Simulation summary

formula & space group & theory & remark & result \\
\hline
La$_{2}$Al$_{2}$SeS$_{3}$ & Pm, monoclinic & AM05 & - & formation energy -1.38 eV atom⁻¹ \\
half-Heusler HfCoBi & - & HLE16 & doubtful & average electron effective mass 1.35 m_0 \\